## reduced-density amorphous InGaZnO4 (ρ = 5.24 g cm⁻³), O atom (bonded to 1 Ga and 2 Zn; 3.84 Å from the defect) at interstitial H (charge -1; as a hydroxyl; nearest metals Zn at 2.5 Å, Ga at 2.5 Å, In at 2.6 Å, In at 2.7 Å and Zn at 3.0 Å)
LAK on r²SCAN geometries results
remark: such values missed their lab check; a learned potential made the glass; metals trap two of the electrons, and in HSE06 such forms are almost never as stable as charge +1; includes a lasting rearrangement of the glass
¹⁷O quadrupole coupling C_Q (eQV_zz/h): 4.47 MHz